{"compound": "KCuC2", "space_group": "P4/mmm, No. 123", "method": "vdW-DF3-opt2", "lowest optical-branch frequency at the BZ center (negative for an imaginary mode) [cm^-1]": 61.96}
{"compound": "Mg2SiSe4", "space_group": "I-42m, No. 121", "method": "HSE06", "lowest optical-branch frequency at the BZ center (negative for an imaginary mode) [cm^-1]": 63.11}
{"compound": "Au5In", "space_group": "P-62m, No. 189", "method": "PBEsol", "lowest optical-branch frequency at the BZ center (negative for an imaginary mode) [cm^-1]": 48.64}
{"compound": "HgBeS2", "space_group": "Cm", "method": "PET-OMat-S (machine-learned potential)", "lowest optical-branch frequency at the BZ center (negative for an imaginary mode) [cm^-1]": 24.56}